First-principles data

| Crystal | Case | Functional | Remark | Result |
|---|---|---|---|---|
| freestanding (010)-oriented HfO2 thin film 6 cation layers thick, cut from the ferroelectric orthorhombic Pca2_1 phase | top and bottom surfaces each losing 1 O per 26 Å² cell and gaining 2 F per O lost, polar direction c | r2SCAN+rVV10 | not checked against measurements | average Bader charge on the cations of cation plane 1, counting inwards from the surface (mean of the two sides) 2.65 e; average Bader charge on the cations of cation plane 2, counting inwards from the surface (mean of the two sides) 2.65 e; average Bader charge on the cations of cation plane 3, counting inwards from the surface (mean of the two sides) 2.66 e |
| m-ZrO2 (100) slab in vacuum (P21/c, 5 cation layers) | clean surface | r2SCAN+rVV10 | not checked against measurements | average Bader charge on the cations of cation plane 1, counting from the surface of higher vacuum energy 2.58 e; average Bader charge on the cations of cation plane 2, counting from the surface of higher vacuum energy 2.66 e; average Bader charge on the cations of cation plane 3, counting from the surface of higher vacuum energy 2.67 e; average Bader charge on the cations of cation plane 4, counting from the surface of higher vacuum energy 2.64 e; average Bader charge on the cations of cation plane 5, counting from the surface of higher vacuum energy 2.59 e |
| a free-standing (101) film of 10 cation layers cut from polar orthorhombic (Pca21) Hf0.5Zr0.5O2 | polar axis c, Hf and Zr in alternate planes, bare | r2SCAN+rVV10 | not checked against measurements | mean Bader charge of the cations in cation layer 1 from the face the polarization points toward 2.57 e; mean Bader charge of the cations in cation layer 2 from the face the polarization points toward 2.65 e; mean Bader charge of the cations in cation layer 3 from the face the polarization points toward 2.67 e; mean Bader charge of the cations in cation layer 4 from the face the polarization points toward 2.67 e; mean Bader charge of the cations in cation layer 5 from the face the polarization points toward 2.67 e; mean Bader charge of the cations in cation layer 6 from the face the polarization points toward 2.67 e |